Formula	Space group	Functional	Remark	ΔE_f [eV/atom]
InNbO4	C2/m	SevenNet-l3i5 (machine-learned potential)	-	-2.15
SrCuGa	P63/mmc	DFT-PBEsol	-	-0.24
Mo4C3	R3m	BEEF-vdW	doubtful: it includes the strain energy of another functional's geometry	0.01
TiWRu4Al2	P4/mmm	GAM	-	-0.63
Hf2CuAs4	P-4m2	DFT (LDA)	doubtful: it includes the strain energy of another functional's geometry	-0.64
Y2Au2Ga	Cmmm	TM	doubtful: it includes the strain energy of another functional's geometry	-0.71
SbGaO2S	P4mm	DFT-PBEsol	-	-1.21
In3AlSb4	Pmm2	r2SCAN+SOC	-	-0.25
YTiAg4	Cmmm	SCAN	-	-0.17
Ag3In2GaO6	C2/m	r2SCAN+D4	-	-1.32
GeTa3C3Sn	Amm2	PET-OMat-S (machine-learned potential)	-	0.37
KLiMgSe2	I-4m2	vdW-DF-cx	-	-1.38
Mg5PdGa	P4/mmm	hybrid DFT (HSE06)	doubtful: it includes the strain energy of another functional's geometry	-0.33
Ba2SrCa	Cmmm	DFT (LDA)	-	0.01
HfZrTi2N2	Pm	DFT-PBEsol	-	-1.37
InAl5P6	P3m1	DFT (r2SCAN)	-	-0.66
CdHg6Se7	R3m	AM05	doubtful: it includes the strain energy of another functional's geometry	-0.34
Cd2Zn2S3Te	R3m	DFT (r2SCAN)	-	-0.74
Mg2In	P-62m	DFT-PBEsol	-	-0.11
CuHg2GaTe2S2	P1	PET-OMat-S (machine-learned potential)	-	-0.27
CdZnO2	I41/amd	DFT-PBEsol	-	-1.19
CaPdGa2Si	I4mm	DFT (LDA)	-	-0.64
Pt6Si3Ge	C2/m	DFT-PBEsol	-	-0.64
MgCdS2	P4/mmm	DFT-PBEsol	-	-1.01
In2Ga2N3As	Pmm2	DFT-PBEsol	-	-0.08
Tl2SnPbTe3	Cm	DFT-PBEsol	-	-0.25
MgHg3S4	I-42m	DFT-PBEsol	-	-0.50
BaPtSb	P-6m2	PET-MAD-S 1.6 (machine-learned potential)	-	-1.10
GaBNAs	P-6m2	PET-OMAD-S+D3(BJ) (machine-learned potential)	-	0.18
Al5GaTe6	Cm	r2SCAN+D3(BJ)	-	-0.43
CdPb3SSeTe2	Cm	rev-vdW-DF2	doubtful: it includes the strain energy of another functional's geometry	-0.45
BiSb3Nb4O16	P1	DFT (r2SCAN)	-	-2.27